Simulation summary

* (11-20) hexagonal ZrAuGa surface (space group P-6m2), film thickness 4.3 Å: HISS calculated band gap 0.00 eV
* tetragonal YRu2Zn2C (space group P4/mmm), point defect H_i^{×}, pure-element reservoirs, 24-atom supercell: OFR2 (remark: doubtful: it includes the strain energy of another functional's geometry) formation energy -0.04 eV
* SrClBr (space group P4/nmm): HISS calculated widest gap near the Fermi level 5.915 eV, calculated gap between filled and empty levels 5.915 eV
* rhombohedral ZnAlAsS (space group R3m): N12 mean electron effective mass 0.18 electron masses
* trigonal ZrTi2Pt9 (space group P-3m1): OFR2 (remark: doubtful: it includes the strain energy of another functional's geometry) formation energy -0.93 eV per atom
* tetragonal Y2BiO2 (space group I4/mmm), point defect Mn_Bi, site fraction 1/5: PBEsol density of states within about 0.4 eV of the Fermi level 0.213 states/eV per atom, spin polarisation near the Fermi level -14.67 %, net spin moment of the cell 3.763 μB, largest spin moment on one atom 3.935 μB
* monoclinic Cu2MgSnSTe3 (space group Cm): HSE06 lattice constant a 8.561 Å, lattice constant b 8.610 Å, lattice constant c 7.312 Å, density 5.166 g/cm³, mean distance to the nearest neighbour 2.471 Å, mean distance from Sn to its 4 nearest neighbours 2.689 Å
* Pb2SSe (space group Cm): PBEsol formation energy -0.55 eV per atom